DFT results

P₂SSe₂ (R3̄m); HSE06+D3; average volume per atom 19.5 Å³ per atom